CsCaRh4As4 [P4/mmm] by r2SCAN → shear modulus 25.5 GPa, Young's modulus 67.3 GPa